low-cristobalite SiO$_2$ (101) facet terminated by single silanols at 4.9/nm², Si atom (in H2ISi; bonded to 2 H and I, and to O of the surface) of the adsorbed product of the step O-H* + SiH2I2 → O-SiH2I* + HI, adsorbed at a surface density of 0.61 × 10¹⁴ per cm² by PBEsol ΔSCF on r2SCAN+rVV10 geometries (remark: not checked against measurements; the product may have lower forms) → core-level Si 2p3/2 binding-energy shift (relative to Si bonded to 2 H and 2 I in gaseous SiH2I2) -0.24 eV
bare Ir(111) slab, Si atom (in C6H18N3Si; bonded to 3 N, and to Ir of the surface) of reacted SiH(NMe2)3 (split into C6H18N3Si (on Ir) and H (on Ir)), adsorbed at a surface density of 0.98 × 10¹⁴ per cm² by RPBE ΔSCF on r2SCAN+rVV10 geometries (remark: not checked against measurements; other products may be lower) → core-level Si 2p3/2 binding-energy shift (relative to Si bonded to H and 3 N in gaseous SiH(NMe2)3, after adding the adsorbate-free surface's work function) 0.20 eV
clean (010) face of orthorhombic NiSi (Pnma, shortest axis b), Si atom (bonded to H and 3 Cl, and to Si of the surface) of intact adsorbed SiHCl3, adsorbed at a surface density of 0.89 × 10¹⁴ per cm² by RPBE ΔSCF on r2SCAN+rVV10 geometries (remark: not checked against measurements; the thin slab distorts; the surface is metastable, as it has a lower form; at best metastable, as a reacted form is lower) → core-level Si 2p3/2 binding-energy shift (relative to Si bonded to H and 3 Cl in gaseous SiHCl3, after adding the adsorbate-free surface's work function) -3.57 eV
Ru(0001) slab with an ordered (2×2) overlayer of O adatoms in threefold hcp positions (¼ monolayer), Si atom (bonded to N and 3 C) of intact adsorbed trimethyl(pyrrolidino)silane, adsorbed at a surface density of 0.99 × 10¹⁴ per cm² by r2SCAN ΔSCF on r2SCAN+rVV10 geometries (remark: not checked against measurements; the hole is probably overscreened in this small cell) → core-level Si 2p3/2 binding-energy shift (relative to Si bonded to N and 3 C in gaseous SiMe3(NC4H8), after adding the adsorbate-free surface's work function) 0.03 eV, final-state (screening) part of the Si 2p3/2 shift (relative to Si bonded to N and 3 C in gaseous SiMe3(NC4H8), after adding the adsorbate-free surface's work function) -1.56 eV
bare TiN (100) substrate, Si atom (bonded to 3 Cl, and to Ti of the surface) of intact adsorbed Si2Cl6, adsorbed at a surface density of 0.86 × 10¹⁴ per cm² by PBEsol ΔSCF on r2SCAN+rVV10 geometries (remark: not checked against measurements; partly dissociated, with a bond stretched by over 18%) → core-level Si 2p3/2 binding-energy shift (relative to Si bonded to 3 Cl and Si in gaseous Si2Cl6, after adding the adsorbate-free surface's work function) -4.49 eV
Al$_2$O$_3$(0001) (α phase, clean surface), Si atom (bonded to 3 H and N, and to O of the surface) of intact adsorbed trisilylamine, adsorbed at a surface density of 0.73 × 10¹⁴ per cm² by PBEsol ΔSCF on r2SCAN+rVV10 geometries (remark: not checked against measurements; at best metastable, as a reacted form is lower) → core-level Si 2p3/2 binding-energy shift (relative to Si bonded to 3 H and N in gaseous SiH3(NSi2H6)) -0.24 eV
bare Co(0001) slab, Si atom (bonded to 2 N and 2 C) of intact adsorbed SiMe2(NMe2)2, adsorbed at a surface density of 1.19 × 10¹⁴ per cm² by r2SCAN ΔSCF on r2SCAN+rVV10 geometries (remark: not checked against measurements; the hole is probably overscreened in this small cell) → core-level Si 2p3/2 binding-energy shift (relative to Si bonded to 2 N and 2 C in gaseous SiMe2(NMe2)2, after adding the adsorbate-free surface's work function) 0.90 eV, final-state (screening) part of the Si 2p3/2 shift (relative to Si bonded to 2 N and 2 C in gaseous SiMe2(NMe2)2, after adding the adsorbate-free surface's work function) -1.79 eV
amorphous InGaZnO$_4$ with a surface OH density of 6.9 nm⁻², Si atom (in SiH2; bonded to 2 H, and to 2 O of the surface) of reacted SiH2I2 (split into SiH2 (on O), I (on Zn) and I (on In)), adsorbed at a surface density of 0.86 × 10¹⁴ per cm² by HSE06 ΔSCF on r2SCAN+rVV10 geometries (remark: not checked against measurements; one small patch, and a learned potential made the glass; the surface is metastable, as it has a lower form; other products may be lower) → core-level Si 2p3/2 binding-energy shift (relative to Si bonded to 2 H and 2 I in gaseous SiH2I2) -2.10 eV
bare monoclinic ZrO2(-111), Si atom (in C3H10NSi; bonded to N and 3 C) of reacted SiMe3(NHSiMe3) (split into C3H9Si (on O) and C3H10NSi (on Zr)), coverage 0.75 per nm² by r2SCAN ΔSCF on r2SCAN+rVV10 geometries (remark: not checked against measurements; other products may be lower) → core-level Si 2p3/2 binding-energy shift (relative to Si bonded to N and 3 C in gaseous SiMe3(NHSiMe3)) -0.65 eV, initial-state part of the Si 2p3/2 shift (relative to Si bonded to N and 3 C in gaseous SiMe3(NHSiMe3)) 0.53 eV, final-state (screening) part of the Si 2p3/2 shift (relative to Si bonded to N and 3 C in gaseous SiMe3(NHSiMe3)) -1.18 eV
clean Si(100)-p(2×2) surface with asymmetric dimers, Si atom (in SiH3; bonded to 3 H, and to Si of the surface; one of 2 alike) of reacted Si2H6 (split into 2 × SiH3 (on Si)), adsorbed at a surface density of 0.85 × 10¹⁴ per cm² by PBEsol ΔSCF on r2SCAN+rVV10 geometries (remark: not checked against measurements; other products may be lower) → core-level Si 2p3/2 binding-energy shift (relative to Si bonded to 3 H and Si in gaseous Si2H6) -1.71 eV
uncovered (111) face of CoSi$_2$ with a terminal silicon–cobalt–silicon trilayer, Si atom (in H7NSi3; bonded to 3 H and N) of reacted trisilylamine (split into H7NSi3 (on Co and Si), H (on Co) and H (on Co and Si)), adsorbed at a surface density of 0.91 × 10¹⁴ per cm² by RPBE ΔSCF on r2SCAN+rVV10 geometries (remark: not checked against measurements; other products may be lower) → core-level Si 2p3/2 binding-energy shift (relative to Si bonded to 3 H and N in gaseous SiH3(NSi2H6), after adding the adsorbate-free surface's work function) -0.98 eV
aminated monoclinic HfO2(001), with 3.8 bridging NH2 and 3.8 bridging OH per nm², Si atom (in C3H9Si; bonded to 3 C, and to N of the surface) of the adsorbed product of the step N-H* + SiMe3(NMe2) → N-SiMe3* + HNMe2, coverage 0.95 per nm² by HSE06 ΔSCF on r2SCAN+rVV10 geometries (remark: not checked against measurements; the surface is metastable, as it has a lower form; the product may have lower forms) → core-level Si 2p3/2 binding-energy shift (relative to Si bonded to N and 3 C in gaseous SiMe3(NMe2)) -1.13 eV
bare Rh(111) slab, Si atom (bonded to 2 N and 2 C) of intact adsorbed SiMe2(NMe2)2, adsorbed at a surface density of 1.01 × 10¹⁴ per cm² by r2SCAN ΔSCF on r2SCAN+rVV10 geometries (remark: not checked against measurements; the hole is probably overscreened in this small cell) → core-level Si 2p3/2 binding-energy shift (relative to Si bonded to 2 N and 2 C in gaseous SiMe2(NMe2)2, after adding the adsorbate-free surface's work function) 1.08 eV, final-state (screening) part of the Si 2p3/2 shift (relative to Si bonded to 2 N and 2 C in gaseous SiMe2(NMe2)2, after adding the adsorbate-free surface's work function) -1.88 eV
bare Mo(110) slab, Si atom (in SiH; bonded to H, and to 4 Mo of the surface) of reacted SiHCl3 (split into SiH (on Mo) and 3 × Cl (on Mo)), adsorbed at a surface density of 0.89 × 10¹⁴ per cm² by RPBE ΔSCF on r2SCAN+rVV10 geometries (remark: not checked against measurements; other products may be lower) → core-level Si 2p3/2 binding-energy shift (relative to Si bonded to H and 3 Cl in gaseous SiHCl3, after adding the adsorbate-free surface's work function) -6.09 eV
bare RuAl(110), Si atom (bonded to 3 Cl and Si; one of 2 alike) of intact adsorbed Si2Cl6, coverage 1.00 per nm² by r2SCAN ΔSCF on r2SCAN+rVV10 geometries (remark: not checked against measurements; at best metastable, as a reacted form is lower) → core-level Si 2p3/2 binding-energy shift (relative to Si bonded to 3 Cl and Si in gaseous Si2Cl6, after adding the adsorbate-free surface's work function) -1.69 eV, initial-state part of the Si 2p3/2 shift (relative to Si bonded to 3 Cl and Si in gaseous Si2Cl6, after adding the adsorbate-free surface's work function) 1.02 eV, final-state (screening) part of the Si 2p3/2 shift (relative to Si bonded to 3 Cl and Si in gaseous Si2Cl6, after adding the adsorbate-free surface's work function) -2.71 eV
AlN(0001) with its top Al layer fully capped by NH$_2$ and NH$_3$ in a 3:1 ratio, Si atom (in Cl5Si2; bonded to 3 Cl and Si) of reacted Si2Cl6 (split into Cl5H2NSi2 (with NH2 from the slab, with no bond to the surface) and Cl (on Al)), adsorbed at a surface density of 1.00 × 10¹⁴ per cm² by r2SCAN ΔSCF on r2SCAN+rVV10 geometries (remark: not checked against measurements; the slab has an unscreened polarization field; other products may be lower) → core-level Si 2p3/2 binding-energy shift (relative to Si bonded to 3 Cl and Si in gaseous Si2Cl6) -1.85 eV, initial-state part of the Si 2p3/2 shift (relative to Si bonded to 3 Cl and Si in gaseous Si2Cl6) -1.02 eV, final-state (screening) part of the Si 2p3/2 shift (relative to Si bonded to 3 Cl and Si in gaseous Si2Cl6) -0.83 eV